Formula & Symmetry & System & Functional & Remark & Result & experiment \\
\hline
orthorhombic TiCoGe & Pnma & - & MS0 & - & density of states N(E) averaged over approximately EF ± 0.4 eV 0.663 states/eV per atom & - \\
Cu3Au-type ScIr3 & - & niobium atom occupying a scandium lattice site, 1 in 8 & DFT (PBEsol) & - & density of states N(E) averaged over approximately EF ± 0.4 eV 0.883 states/eV per atom & - \\
double perovskite Ca2NiWO6 & - & manganese atom occupying a nickel lattice site, 1 in 4 & r²SCAN+rVV10 & - & energy of substitution -1.56 eV & - \\
monoclinic Pd3Ni7 & C2/m & - & DFT (r2SCAN) & - & theoretical band gap 0.00 eV & - \\
tetragonal Zr2Pd9Ag & P4/mmm & - & hybrid DFT (HSE06) & - & density of states N(E) averaged over approximately EF ± 0.4 eV 0.322 states/eV per atom & - \\
tetragonal Rh5Ni(1 1 0) surface & P4/mmm & 3.8 Å film & HSE12 & doubtful: it includes the strain energy of another functional's geometry & surface energy 2.69 J/m2 & - \\
BaSr3Sb2O & I4mm & - & DFT (LDA) & - & C33 66.29 GPa; C44 21.66 GPa; Poisson's ratio (Voigt–Reuss–Hill average) 0.248; aggregate compressional wave velocity VP 3.949 km s⁻¹; transverse elastic wave velocity in the polycrystal 2.287 km s⁻¹; θD from the mean sound velocity 243.0 K & - \\
RbBaBr3 & Pmmn & (100) surface, 7.3 Å film & vdW-DF3-opt2 & doubtful: it includes the strain energy of another functional's geometry & surface energy 0.31 J/m2 & - \\
tetragonal MgRuNi2C & P4/mmm & cobalt atom occupying a ruthenium lattice site, 1 in 6 & r²SCAN+rVV10 & doubtful: the average over energy may be far from the value at the Fermi level itself, and can even change the other way & density of states N(E) averaged over approximately EF ± 0.4 eV 0.411 states/eV per atom & - \\
rhombohedral Ca2AuO2Br(11-20) surface & R-3m & 5.7 Å film & MGGAC & - & E_vac − E_CBM 1.86 eV & - \\
trigonal Hf2ZrS3Se3 & P31m & atomically thin sheet, 2 layers & mTASK & doubtful & E_vac − E_CBM 4.65 eV & - \\
pyrite-type SnO2 & - & molybdenum atom occupying a tin lattice site, 25% Mo & BEEF-vdW & - & theoretical largest energy gap near the Fermi level 0.964 eV; theoretical E_LUMO − E_HOMO 0.000 eV & undoped SnO2 (rutile, P42/mnm): band gap 3.7 eV \\